{"compound": "a-In–Ga–Zn–O with cation ratio In:Ga:Zn = 1:4:1", "system": "O atom (bonded to 3 Ga; 2.78 Å from the defect) at interstitial H (charge +1; as a hydroxyl; nearest metals Ga at 2.3 Å, Ga at 2.4 Å, Ga at 2.7 Å, Ga at 3.0 Å and Ga at 3.0 Å)", "method": "r2SCAN meta-GGA", "remark": "such values missed their lab check; a learned potential made the glass", "¹⁷O quadrupolar coupling constant C_Q [MHz]": 4.28, "EFG asymmetry parameter η": 0.47}
{"compound": "amorphous InZnO_x (In/Zn = 1/5)", "system": "O atom (bonded to 2 In and 2 Zn; 3.33 Å from the defect) at interstitial H (charge +1; as a hydroxyl; nearest metals Zn at 2.4 Å, Zn at 2.6 Å, Zn at 2.6 Å, Zn at 2.8 Å and Zn at 2.9 Å)", "method": "HSE06 on r²SCAN geometries", "remark": "such values missed their lab check; a learned potential made the glass; includes a lasting rearrangement of the glass", "¹⁷O quadrupolar coupling constant C_Q [MHz]": -2.03}
{"compound": "amorphous InGaO_x (In/Ga = 1/2)", "system": "O atom (bonded to 1 In and 2 Ga; 2.14 Å from the defect) at interstitial H (charge +1; as a hydroxyl; nearest metals Ga at 2.4 Å, Ga at 2.4 Å, Ga at 3.0 Å, Ga at 3.1 Å and In at 3.4 Å)", "method": "r2SCAN meta-GGA", "remark": "such values missed their lab check; a learned potential made the glass", "¹⁷O quadrupolar coupling constant C_Q [MHz]": 3.02, "EFG asymmetry parameter η": 0.44}
{"compound": "a-In–Ga–Zn–O with cation ratio In:Ga:Zn = 1:2:1", "system": "O atom (bonded to 3 Ga and 1 Zn at 1.85 to 2.36 Å), undefected host, quenched structure no. 7", "method": "r²SCAN with semicore states", "remark": "such values missed their lab check; a learned potential made the glass", "¹⁷O quadrupolar coupling constant C_Q [MHz]": 2.80}